DFT results

rhombohedral YLuO3 (space group R-3), Sr on the Y site (SrY), 1 of 6 replaced / r²SCAN / total spin magnetic moment of the cell 1 μ_B / largest local magnetic moment (spin contribution) 0.151 μ_B
hexagonal Mo3GaSe3 (space group P6_3/m), Pb on the Ga site (PbGa), 1 of 4 replaced / PBEsol (remark: doubtful) / substitution energy E_sub 0.21 eV
arsenopyrite-type FeAsTe, (001) surface, 11.2 Å thick film / r²SCAN / surface energy σ 1.03 J/m²
monoclinic Sr2CuP2O8 (space group C2/m), neutral P vacancy defect (VP), 26-atom supercell, referenced to the pure elements / PBEsol (remark: not the ground state; doubtful) / formation enthalpy 11.78 eV
monoclinic In4Al3P4As3 (space group Cm), Ge on the P site (GeP) (site 3 of 4), 1 of 12 replaced / PBEsol / substitution energy E_sub 1.65 eV
tetragonal SrRuAgP (space group P4/nmm), (100) surface, 7.9 Å thick film / HSE06 / calculated VBM–CBM gap 0.00 eV
kieserite-type H2CoSO5, N on the O site (NO) (next to 1 H and 1 S), 10% N substitution / OFR2 (remark: doubtful: the moment doesn't fit the electron count, so bands are partly filled on this k-mesh) / total spin magnetic moment of the cell 6.36 μ_B / largest local magnetic moment (spin contribution) 2.783 μ_B
tetragonal Ru2CuAl3 (space group P4/mmm), (110) surface, 8.6 Å thick film / PBEsol / near-Fermi-level density of states (DOS, window half-width ≈ 0.2 eV) 0.546 states/eV per atom